Simulation summary

MnPt2Fe (No. 47) | vdW-DF-cx (remark: not the ground state) | atomic volume 14.0 Å3/atom